Calculated properties

| Formula | Space group | Case | Method | Result |
|---|---|---|---|---|
| MgZnCl₄ (magnesium zinc chloride) | - | nanosheet | DFT-PBE | a-axis lattice constant 3.627 Å; b lattice parameter 6.276 Å; separation of the outermost nuclei along the surface normal 2.760 Å |
| NbSiC₂(101̄0) | P6₃mc, hexagonal | film 5.5 angstroms in thickness | DFT (LDA) | mean nearest-neighbour (NN) spacing 1.870 Å; slab thickness between the outermost nuclei 5.101 Å; shortest interatomic distance 1.804 Å |
| Fe-Pt-Pd compound Fe₂PtPd | Pmmm, orthorhombic | (110) face, film 4.3 angstroms in thickness | DFT-PBEsol | work function 5.0 eV |
| WMo3S8 | Pmm2 | Bi substituting for Mo (site 2 of 3), 1 in 6 | PBE+D3(BJ) | calculated electronic gap between occupied and empty levels 0.000 eV |
| PtCs₂Cl₅F | I4mm, tetragonal | - | r²SCAN+SOC | mixing energy relative to Cs₂PtF₆ and Cs₂PtCl₆ in the Fm3̄m structure 15.75 meV per atom |
| Mg2CdZn3O6 | P3m1 | - | MACE-MPA-0 (machine-learned potential) | Hill-averaged shear modulus G_H 64.76 GPa; E_Hill 170.8 GPa; C11 255.3 GPa; C12 111.9 GPa; C13 100.5 GPa; C33 280.5 GPa |
| In4GaAlP6 | Cm | - | DFT-PBE | formation energy from the elements -0.3 eV/atom |
| rocksalt TlBr(001) | - | film 10.2 angstroms in thickness | DFT-PBE | specific surface energy 0.1 J/m2 |
| HfSr₂SiO₆ | Fm3̄m, cubic | - | MACE-MPA-0 (machine-learned potential) | formation energy from the elements -3.3 eV/atom |
| SnO | - | neutral O vacancy in a sheet, 36-atom cell | DFT-PBE | separation of the outermost nuclei along the surface normal 2.513 Å; mean radial displacement of the defect's first coordination shell (positive outward) -0.092 Å; maximum change in position of a host atom 0.345 Å |
| Nb₃Te₄ (niobium telluride) | P6₃/m, hexagonal | neutral antisite Te on the Nb sublattice, 28-atom host supercell | DFT-PBEsol | DOS near E_F (about ±0.4 eV) 0.404 states/eV per atom |
| Li₂NbBiO₆ (lithium niobium bismuth oxide) | R3̄, rhombohedral | (112̄0) face, film 10.5 angstroms in thickness | DFT-PBE | VBM depth below vacuum 7.1 eV |
| In₂AlAs₃ (indium aluminum arsenide) | I4̄m2, tetragonal | (100) face, film 4.2 angstroms in thickness | PET-OMat-S (machine-learned potential) | specific surface energy 0.4 J/m2 |
| TiVCN | R3m, rhombohedral | - | DFT (LDA) | volume 9 Å³ per atom |
| rocksalt CaS | - | substitutional Bi impurity at the S site, 12.5% Bi doping | DFT-PBEsol | a-axis lattice constant 5.739 Å; doped-site bond distance d_avg, averaged over the 6 nearest neighbours 2.989 Å; change in average atomic volume 5.774 % |
| Zr10AlGaSn6 | P-31m | - | DFT-PBE | DOS near E_F (about ±0.4 eV) 0.624 states/eV per atom |